According to BEEF-vdW, Ag2SrO2 (space group I4_1/amd, tetragonal) has a formation enthalpy of -1.2 eV per atom.
According to DFT (PBEsol), Au2CaBaP2 (space group P-3m1, trigonal) (remark: without LO-TO splitting) has a highest-frequency Γ mode without LO–TO splitting of 234 cm^-1.
At the MACE-MPA-0 (machine-learned potential) level, Nb3Co2In3 (space group P-62m) shows a formation enthalpy of 0.0 eV per atom.
At the r2SCAN meta-GGA level, NaHS (space group I4/m, tetragonal) ((001) plane strained biaxially by -2.4%) shows a ΔE vs. the undeformed cell of 3.054 meV per atom and an average of the two in-plane principal stresses (tension taken as positive) of -1.262 GPa.
According to HISS, AlIn2Y2N5 (space group R-3m, rhombohedral) has a volume of 12 Å^3/atom.
At the rev-vdW-DF2 level, ZnAgCaSi2 (space group I-4m2, tetragonal) shows a calculated VBM–CBM gap of 0.0 eV.
At the DFT (PBEsol) level, Al5As3Sb2 (space group Imm2, orthorhombic) shows a formation enthalpy of -0.3 eV per atom.
According to PET-MAD-S 1.6 (machine-learned potential), AlSrNaF6 (space group P312, trigonal) has a bulk modulus B of 62 GPa.